Simulation summary

ωB97X-D3(BJ) run on gas-phase ligand exchange Ti(N(CH3)2)4 + AlH(CH3)2 → TiH(N(CH3)2)3 + Al(N(CH3)2)(CH3)2 finished: Ti-H distance (new bond in the first product) = 1.73 Å, Ti-H Mayer bond order (new bond in the first product) = 0.92, Hirshfeld charge on the Ti in the first product = 0.43 e, Al-N distance (new bond in the second product) = 1.78 Å, Al-N Mayer bond order (new bond in the second product) = 1.14, Hirshfeld charge on the Al in the second product = 0.57 e
ωB97X-D3(BJ) run on gas-phase ligand exchange Ti(N(CH3)2)2Cl2 + AlH3 → TiH(N(CH3)2)Cl2 + AlH2(N(CH3)2) finished: Ti-H distance (new bond in the first product) = 1.67 Å, Ti-H Mayer bond order (new bond in the first product) = 0.95, Hirshfeld charge on the Ti in the first product = 0.43 e, Al-N distance (new bond in the second product) = 1.77 Å, Al-N Mayer bond order (new bond in the second product) = 1.20, Hirshfeld charge on the Al in the second product = 0.49 e
PBE0-D3(BJ) run on gaseous TiHCl3 finished: Ti-H distance (centre to ligand) = 1.659 Å, Ti-Cl distance (centre to ligand) = 2.163 Å, intrinsic atomic orbital charge on the central Ti = 1.16 e, Bader charge on the central Ti = 1.99 e
ωB97X-D3(BJ) run on gaseous TiH2F2, name: difluorodihydridotitanium finished: Ti-H distance (center to ligand) = 1.678 Å, Ti-F distance (center to ligand) = 1.743 Å, F-Ti-F angle = 116 degrees, F-Ti-H angle = 108 degrees, H-Ti-H angle = 107 degrees
ωB97X-D3(BJ) run on gas-phase ligand exchange Ti(N(CH3)2)3Cp + AlH3 → TiH(N(CH3)2)2Cp + AlH2(N(CH3)2) finished: Ti-H distance (new bond in the first product) = 1.71 Å, Ti-H Mayer bond order (new bond in the first product) = 0.92, Hirshfeld charge on the Ti in the first product = 0.36 e, Al-N distance (new bond in the second product) = 1.77 Å, Al-N Mayer bond order (new bond in the second product) = 1.20, Hirshfeld charge on the Al in the second product = 0.49 e